At the r2SCAN+rVV10//rev-vdW-DF2 level, CH3CH2OH* dissociation to CH3CHOH* + H* on Cl/Ru(0001) with 5.9 Cl atoms/nm² (1.02 nm² surface supercell) (remark: the same calculation in rev-vdW-DF2 missed its lab check on clean surfaces' barriers; any barrier to entering the layer is left out) shows an E_TS relative to the gas-phase reactant of -0.19 eV.
At the rev-vdW-DF2 level, the bond-breaking step CH3CH2OH* → CH2CH2OH* + hydrogen adatom on molybdenum (110) with a preadsorbed C6H6 density of 1.7 nm⁻² (1.75 nm² surface supercell) (remark: this method missed its lab check on clean surfaces' barriers; any barrier to entering the layer is left out) shows an E_TS relative to the gas-phase reactant of -0.07 eV.
At the optB88-vdW//rev-vdW-DF2 level, SiH(CH3)3(a) → Si(CH3)3(a) + H(a) on Ir(111) precovered with 1.9 hexafluoroacetylacetonato ligands/nm² (1.61 nm² cell, hfac: hexafluoroacetylacetonate) (remark: the same calculation in rev-vdW-DF2 missed its lab check on clean surfaces' barriers; any barrier to entering the layer is left out) shows an E_TS relative to the gas-phase reactant of -0.66 eV.
According to rev-vdW-DF2, the reaction PtF6* → PtF5* + F* on Si-terminated PtSi(011) (axes b < a < c) precovered with 5.1 F per nm² (1.58 nm² surface supercell) (remark: this method missed its lab check on clean surfaces' barriers; the barrier may be too high, as the path starts above the reactants' lowest state; the surface itself rearranges; the layer rearranges into a higher form than its reference, and a lower one may exist; a lower path, on which other bonds change too, may exist; any barrier to entering the layer is left out; further bonds break past the saddle) has an E_TS relative to the gas-phase reactant of -3.54 eV.